Simulation summary

Within r²SCAN+rVV10, the reaction C3H9OSi* + H* → C3H10OSi at a full inhibitor layer of hexamethyldisilazane (bound by SiMe3(NHSiMe3) + H* → SiC3H9* + SiC3H11N; 2.8 per nm²) on amorphous SiO2 with 4.1 OH per nm² (1.45 nm² cell) (remark: this method missed its lab check on layers' densities and losses; one patch of a glass that a learned potential made; the slab has a lower form) is found to have a ΔE_rxn (adsorbed products) of 1.48 eV, an energy change of reaction, with the gaseous product released from the surface of 2.16 eV and a reaction energy for desorption of the gaseous product of 0.68 eV.
Within LAK on r²SCAN geometries, a Zn atom (bonded to 4 O; 2.40 Å from the defect) at interstitial H (charge -1; as a hydroxyl; nearest metals Zn at 2.4 Å, Zn at 2.4 Å, Zn at 2.5 Å, Zn at 2.5 Å and Ga at 2.6 Å) in low-density amorphous InGaZnO4 (4.75 g/cm³) (remark: such values missed their lab check; a learned potential made the glass; it may ionize in a larger cell; metals trap two of the electrons, and in HSE06 such forms are almost never as stable as charge +1) is found to have a ⁶⁷Zn quadrupolar coupling constant C_Q of 39.1 MHz.
Within LAK + Boltzmann transport with a constant relaxation time, SrOs2P2 (I4/mmm) (r2SCAN structure) (remark: the same calculation in r2SCAN missed its lab check on Hall coefficients for a constant mean free path) is found to have an ordinary low-field Hall coefficient RH for B ∥ a at 295 K (negative for electrons) of 3.47 ×10⁻¹⁰ m³/C, a 295 K low-field ordinary Hall coefficient (B along c, electrons negative, holes positive) of -6.27 ×10⁻¹⁰ m³/C and a direction-averaged ordinary low-field Hall coefficient RH at 295 K (negative for electrons) of 0.226 ×10⁻¹⁰ m³/C.
the gas-phase dissociation Ta(NtBu)(NEtMe)3 → Ta(NtBu)(NEtMe)2 + NEtMe was studied in B2GP-PLYP-D3(BJ)//ωB97X-D3(BJ) (remark: not checked against measurements), where its 0 K bond dissociation energy equals 4.15 eV.